First-principles data

We ran HSE06 hybrid DFT on scandium on the hafnium site next to tantalum on the hafnium site in o-hafnium oxide (space group Pca2_1) (charge +1, spin 1/2, about C1 symmetry, nucleus: Hf with 7 O at 2.03 to 2.26 Å, 2.24 Å from the atom with the most spin) (remark: the electron may be partly the host's own; the isotropic part lacks core polarization) and found that its isotropic hyperfine coupling constant of ¹⁷⁷Hf is -14.9 MHz and its ¹⁷⁷Hf dipolar HFC A_dip (A∥ = A_iso + 2A_dip) is 0.30 MHz.